First-principles data

* amorphous InGaZnO4, Ga atom (bonded to 4 O; 2.79 Å from the defect) at interstitial H (charge -1; as H on metal; nearest metals Zn at 1.6 Å, Zn at 1.7 Å, Ga at 2.5 Å, Ga at 2.8 Å and In at 3.5 Å): HSE06 on r2SCAN geometries (remark: such values missed their lab check; a learned potential made the glass; usually not the lowest form at this charge; includes a lasting rearrangement of the glass) C_Q(⁷¹Ga) 26.4 MHz